MgO (space group Fm-3m), interstitial Ar by HSE06 hybrid DFT (remark: the guest may have taken a host atom's site) -> minimum Ar–Mg interatomic distance in charge state +2 2.32 Å